Computed values

DFT-PBEsol gives S substituting for P (next to 6 Nb) in Ta3Nb5As3P5 (P1) (1 in 10) a density of states within about 0.4 eV of the Fermi energy of 0.271 states/eV per atom.
DFT-r2SCAN predicts that tetragonal Sr2Au4ZnAl3 (P-4m2, no. 115) has an enthalpy of formation of -0.66 eV per atom.
r²SCAN+D3(BJ) gives S on the Se site (S_Se) (site 1 of 4) in hexagonal In3GaSe4 (P-6m2, no. 187) (substitution level 1/24) a computed max. energy gap near E_F of 0.872 eV and a computed HOMO-LUMO gap of 0.872 eV.
DFT-HSE06 gives tetragonal LaPd4Al2 (I4/mmm, no. 139) (remark: doubtful: it includes the strain energy of another functional's geometry) an enthalpy of formation of -1.02 eV per atom.